DFT results

| formula | symmetry | case | functional | remark | result |
|---|---|---|---|---|---|
| clean (110)-oriented GaAs surface | - | surface Ga atom (bonded to 3 As; 0.7 Å below the surface's top heavy atom; one of 6 alike) | r²SCAN on r²SCAN+rVV10 geometries | - | ground-state partial charge on Ga from Bader analysis 0.65 e; Bader charge on core-ionised Ga, counting the hole's positive charge 0.55 e |
| the gas-phase dissociative electron attachment e⁻ + B(NMe2) → B⁻ + NMe2 | - | - | PBE0-D3(BJ)//ωB97X-D3(BJ) | not checked against measurements | thermodynamic threshold energy at 0 K 4.64 eV |
| RuAl | Pm-3m | free-standing 0.75 nm thick (100) film, 5 atomic layers, both faces Al-terminated, with 5.6 H atoms/nm² adsorbed in an ordered layer on the top face, 300 K, current along [010] | RPBE on rescaled r²SCAN geometries | not checked against measurements | ballistic conductance per unit width for a Fermi level shift of -0.2 eV 7.80 G₀/nm; ballistic conductance per unit width for a Fermi level shift of -0.1 eV 5.70 G₀/nm; ballistic conductance per unit width for a Fermi level shift of +0.1 eV 4.28 G₀/nm; ballistic conductance per unit width for a Fermi level shift of +0.2 eV 4.14 G₀/nm |
| reaction RuO(EtCp)* → Ru(EtCp)* + O* on Ru(10-11) | - | - | rev-vdW-DF2 | this method missed its lab check | E_TS − E_IS, with the adsorbed reactant as initial state 0.16 eV |
| (001)-cut slab of θ-Al2O3 (C2/m) with 6 cationic layers and vacuum on both sides | - | indexed on a 11.8 × 2.9 × 5.6 Å cell, 2×1 cell, with 2 × (O replaced by NH) on each face per 34 Å² cell | r²SCAN+rVV10 | not checked against measurements | avg. bond length (cation layer no. 1 from the surface, top/bottom avg.) 1.866 Å; avg. bond length (cation layer no. 2 from the surface, top/bottom avg.) 1.838 Å; avg. bond length (cation layer no. 3 from the surface, top/bottom avg.) 1.851 Å |
| acetic acid adsorbed on hydroxylated wurtzite ZnO(10-10), with 3.0 terminal OH, 3.0 bridging OH and 3.0 H2O per nm² | - | coverage 0.75 per nm², intact | r²SCAN+rVV10 | at best metastable, as a reacted form is lower in r2SCAN+rVV10 | net Bader charge of the adsorbate -0.04 e; VL shift upon adsorption -0.07 eV |
| F-substituted hydroxylated β-Ga2O3(010) (0.7 OH/nm² replaced, out of 5.8 terminal and 5.8 bridging OH/nm²) | - | reaction OH(surface) + 1/2 F2(g) → F(surface) + 1/2 O2(g) + 1/2 H2(g), in-plane supercell area: 1.37 nm2 | rev-vdW-DF2//r²SCAN+rVV10 | not checked against measurements | mean energy of reaction for building up this coverage from zero -0.67 eV |
| bare β-Si3N4 (0001) surface | - | C atom (bonded to 3 H and C) of intact adsorbed acetic acid, areal coverage of 0.67 per square nanometer | r²SCAN ΔSCF on r²SCAN+rVV10 geometries | not checked against measurements; the surface is metastable, as it has a lower form; at best metastable, as a reacted form is lower | ΔBE(C 1s) vs. C bonded to 3 H and C in AcOH(g) -1.18 eV; ΔBE_initial-state(C 1s) vs. C bonded to 3 H and C in AcOH(g) 0.31 eV; final-state contribution to the C 1s core-level shift relative to C bonded to 3 H and C in gas-phase AcOH -1.49 eV |
| extra O atom at an interstitial site in a stack of amorphous Al2O3 between TiN(001) electrodes | - | 2.0 Å from the terminating plane of the electrode at interface 2, density per area 8.6×10¹³ cm⁻² | DFT-PBEsol | one site in one model; includes a wider rearrangement of the stack; only its sign was checked against measurements | Δφ_bn (positive if EWF rises) 0.06 eV |
| the aqueous oxidation of the Si-H bond of Si(SiH3)2(OH)-H (a cluster model of silicon) by peracetic acid | - | 3 further explicit waters, etchant at 1 mol/L, multistep oxidation | r²SCAN-D4/SMD//B3LYP-D4 | this method missed its lab check | ΔG of the product complex vs. separated reactants (25 °C) -417.4 kJ/mol |
| amorphous In-Ga oxide (In:Ga = 3:1) | - | O atom (bonded to 4 In at 2.12 to 2.28 Å), defect-free, quenched sample 3 | DFT-r2SCAN | such values missed their lab check; a learned potential made the glass | ¹⁷O quadrupolar coupling constant C_Q -1.97 MHz; asymmetry parameter η of the electric field gradient tensor 0.81 |
| Si2N2O | Cmc2_1, orthorhombic | H in an interstitial position, total magnetic moment 1 μB for q = 0 and 0 μB for q = -1 | DFT-HSE06 | one charge is never the lowest (negative U); one vibration describes it poorly; such barriers missed their lab check, and real ones can be far lower | classical activation energy for electron capture at charge 0, from the CC diagram 0.63 eV; activation barrier for capture of an electron at charge 0, Marcus model 0.11 eV; E_b (Marcus), hole capture, q = -1 0.07 eV |
| bare (110)-oriented tantalum surface | - | ordered monolayer of the phosphonic acid C12H27O3P (R-PO(OH)2 → RPO3H* + ½ H2, R = dodecyl), areal density 4.35 nm⁻², 1-molecule supercell | optB88-vdW on rev-vdW-DF2 geometries | this kind of calculation missed its lab check; such changes were mostly too negative; noisy by about 0.05 eV | ΔΦ -2.43 eV |
| surface reaction AlH2I(a) → AlH2(a) + I(a) over Al3Ti(110) | - | - | non-spin-polarized r²SCAN+rVV10//rev-vdW-DF2 in VASP | the same calculation in rev-vdW-DF2 missed its lab check; these minima needn't be the lowest | activation barrier of the forward step, referenced to the local minimum just before the saddle point 0.097 eV; activation energy for the back reaction from the local minimum just after the saddle point 0.053 eV |
| the gas-phase dissociative ionization e⁻ + ZrCl3(OSiMe3) → ZrCl3 + OSiMe3⁺ (rearranged) + 2 e⁻ | - | - | PBE0-D3(BJ)//ωB97X-D3(BJ) | not checked against measurements | thermodynamic threshold energy at 0 K 11.70 eV |
| bare Rh(111) | - | Cl atom (bonded to Mo, and to Rh of the surface) of intact adsorbed MoO2Cl2, coverage 1.01 per nm² | PBEsol ΔSCF on r²SCAN+rVV10 geometries | not checked against measurements; at best metastable, as a reacted form is lower | ΔBE(Cl 2p3/2) vs. Cl bonded to Mo in MoO2Cl2(g) (adsorbate-free surface work function Φ added) -2.64 eV |
| gas-phase ligand-exchange reaction BBr3 + BH3 → BHBr2 + BH2Br | - | - | r²SCAN-D4//ωB97X-D3(BJ) | not checked against measurements | enthalpy of the singlet transition state for step 2 of 2 relative to the separated reactants at 298 K -32.0 kJ/mol |
| gas-phase reaction ZnMe(iPr) → ZnMe + iPr | - | - | ωB97M(2)//PBE0-D3(BJ) | the same calculation in ωB97M-V missed its lab check | bond dissociation energy at 298 K (as an enthalpy) 269.7 kJ/mol |
| amorphous InGaZnO4 (cooled at 270 K/ps) | - | O atom (neighbours Ga at 1.87 Å (which has 4 O), Zn at 1.95 Å (4 O), Zn at 1.95 Å (3 O), Zn at 2.22 Å (5 O); 3.2 Å from the defect) at an O vacancy (charge +1; the missing O was bonded to 1 In and 2 Zn; nearest metals Zn at 1.9 Å, Zn at 2.0 Å, In at 2.7 Å, Ga at 3.6 Å and Zn at 3.6 Å) | DFT-r2SCAN | not checked against measurements; a learned potential made the glass; this form is never the stable one in HSE06 | ¹⁷O isotropic hyperfine coupling constant -34.2 MHz; smallest-magnitude principal value of the ¹⁷O hyperfine tensor -29.5 MHz; intermediate-magnitude principal value of the ¹⁷O hyperfine tensor -29.6 MHz; largest-magnitude principal value of the ¹⁷O hyperfine tensor -43.4 MHz |
| the gas-phase ligand exchange Ti(N(CH3)2)3Cp + AlH3 → TiH(N(CH3)2)2Cp + AlH2(N(CH3)2) | - | - | r²SCAN-D4//ωB97X-D3(BJ) | not checked against measurements | molar reaction enthalpy Δ_rH at T = 298 K -20.6 kJ/mol |
| CuO(hfac)* → CuO* + hfac* on the Cu(111) surface | - | hfac: hexafluoroacetylacetonate | harmonic transition-state theory on RPBE//rev-vdW-DF2 | - | log10 k_f(200 °C) in s⁻¹ 1.5; log10 k_f(300 °C) in s⁻¹ 3.5; log10 k_f(400 °C) in s⁻¹ 4.9; log₁₀(k_−1/s⁻¹), reverse step, per site with θ = 1 for each reacting adsorbate, T = 300 °C 12.6 |
| gas-phase reaction Zn(C2H5)I → Zn(C2H5) + I | - | - | a collision-limit estimate on CCSD(T)//PBE0-D3(BJ) with Lindemann falloff | not checked against measurements | upper-limit log10 k (k in s⁻¹) at 300 °C with 100 Pa of N2 as bath gas -14.3 |
| hydroxylated (-111) surface of monoclinic HfO2 with 2.3 terminal and 2.3 bridging OH groups per nm² | - | surface Hf atom (bonded to 6 O, and to P of the adsorbate; 1.8 Å below the adsorbate-free surface's top heavy atom) beside intact adsorbed PH3, areal coverage of 0.76 per square nanometer | PBEsol ΔSCF on r²SCAN+rVV10 geometries | its lab check passed, but had no case like this; less sure for a transition metal in a compound | XPS chemical shift of Hf 4f7/2 from the substrate component 0.09 eV |
| the hcp Ru(0001) / 3 atomic planes of N-terminated rock-salt TiN(111) / CsCl-type RuAl(110) junction | - | listed from the bottom up, matched at 12:10:6 surface cells, strained by up to 3.8%, each crystal's close-packed rows turned from the last one's by 27° then 21° | r²SCAN + Landauer transport | this method missed its lab check on sharp joins of pure metals; an idealized interface; it has moments that may be an artifact | areal resistance 3.37 fΩ m²; 1 − T̄ for electrons incident from the lower Ru (T̄ = mean transmission probability) 85.2 %; average reflection probability of electrons arriving from the overlying RuAl 81.7 %; ballistic Landauer conductance per unit area 0.2476 ×10¹⁵ S/m² |
| the bcc Mo(110) / C11b Re2Al(103) junction | - | listed from the bottom up, matched at 6:2 surface cells, strained by up to 2.8%, close-packed rows parallel | PBEsol + spin-orbit coupling + Landauer transport | the same calculation in r2SCAN missed its lab check on sharp joins of pure metals; an idealized interface | areal resistance 1.71 fΩ m²; 1 − T̄ for electrons incident from the lower Mo (T̄ = mean transmission probability) 72.4 %; average reflection probability of electrons arriving from the overlying Re2Al 43.7 %; ballistic Landauer conductance per unit area 0.3393 ×10¹⁵ S/m² |
| gas-phase reaction Ni(dmap)2 + H2O → Ni(OH)(dmap) + Hdmap | - | dmap: 1-dimethylamino-2-propoxo | PBE0-D3(BJ) | not checked against measurements; a ground state's spin is unsure | ΔH(298 K) of reaction 75.8 kJ/mol; molar reaction entropy Δ_rS_m at 298 K and 1 bar 88 J/(mol K) |
| bare W(110) facet | - | reaction W(CO)6 → W(CO)5* + CO* (dissociative adsorption), 1.13 nm² simulation cell | rev-vdW-DF2//r²SCAN+rVV10 | not checked against measurements | energy change on going from the separated reactants to the product -5.10 eV |
| Pca2₁ ZrO2 with 6.25% Ti on the cation sites | - | (111) film, ε_xx = ε_yy = +3%, single SQS cell (Zr30Ti2O64) | HSE06 on r²SCAN+rVV10 geometries | not checked against measurements; the polar phase is strongly distorted | calculated bandgap energy (counting any defect levels) 4.76 eV |
| rupture of the Zr–O linkage of Zr(OH)3–OSi(OH)3 (a molecular model of zirconium silicate) on reaction with HCl in water | - | 3 extra explicit H2O, [preassociated etchant] = 1 M, via initial coordination of the entering group to the metal | LC-ωPBE-D3(BJ)/SMD//B3LYP-D4 | this method missed its lab check; includes the metal's uptake of water; the metal may hold too few waters; forms with a further bridge, which can be much lower, were left out | Gibbs free energy of the reactant complex relative to the separated reactants at 25 °C -73.7 kJ/mol; Gibbs free energy change at 25 °C from the separated reactants to transition state 1 (Zr-Cl bond-forming step) -35.6 kJ/mol; G_rel of the 1st intermediate (intact bond, new metal-bound group other than H2O, T = 25 °C, referenced to separated reactants) -69.9 kJ/mol; Gibbs free energy change from the isolated reactants to the second transition state (hydrogen transfer) at 25 °C -34.7 kJ/mol; free energy of intermediate 2, with the bond unbroken and a new non-aqua ligand on the metal centre, relative to the isolated reactants at 25 °C -31.3 kJ/mol; ΔG of the product complex vs. separated reactants (25 °C) -45.4 kJ/mol |
| the aqueous cleavage of the Si-Br bond of SiH3-Br by HF | - | 3 further explicit waters, etchant at 1 mol/L, associative path | r²SCAN-D4/SMD//B3LYP-D4 | this method missed its lab check; the change with temperature is unreliable | log₁₀(k_TST/s⁻¹) per bond (80 °C, [etchant] = 1 M) 8.5 |
| clean (110)-oriented NiAl surface | - | C atom (bonded to 3 H and C; one of 2 alike) of intact adsorbed HNEt2, areal coverage of 1.08 per square nanometer | r²SCAN on r²SCAN+rVV10 geometries | the hole is probably overscreened in this small cell | Bader charge on core-ionised C, counting the hole's positive charge -1.13 e; Bader electrons gained by the adsorbate upon core-hole creation (overestimates the charge transfer) 0.31 |
| zirconium-doped In2O3 (Ia-3) containing 9.5×10²⁰ cm⁻³ of substitutional Zr_In (3.12% of that sublattice) | - | periodic neutral impurity centers of point group 2, first coordination shell of 6 O, pristine r2SCAN lattice vectors, non-SOC calculation | LAK on r²SCAN geometries | not checked against measurements | calculated band gap of the pristine host 1.913 eV |